First-principles data

When Ca4SO3 (space group Pm-3m) is calculated with PET-MAD-S 1.6 (machine-learned potential) (remark: doubtful: the cell and its end members may not have kept one structure), the energy of mixing from CaO and CaS in the Fm-3m structure is 256.5 meV/atom.